At the DFT (PBEsol) level, grain boundary diffusion of Mg along the Σ5 (310)[001] symmetric tilt grain boundary in fcc Al (remark: the same calculation in r2SCAN missed its lab check) shows a migration barrier of the Mg_Al–V_Al complex in the [001] direction of 0.75 eV, a migration barrier of the Mg_Al–V_Al complex in the [1-30] direction of 0.92 eV, an energy barrier for Mg interstitial or interstitialcy migration along [001] of 0.88 eV and an energy barrier for Mg interstitial or interstitialcy migration along [1-30] of 1.01 eV.